Task: estimate the LDA result for Pb2CuTeO6 in I4/m.
Answer: net spin moment 0.00 μB per atom